Simulation summary

Calculations on In on Hf's site next to interstitial Li in monoclinic HfO2 (space group P21/c) with HSE06 (remark: the host may rearrange around In_Hf(+1)) yield an E_bind for Fermi level at the host's own trapped hole's level (positive if bound) of 0.01 eV.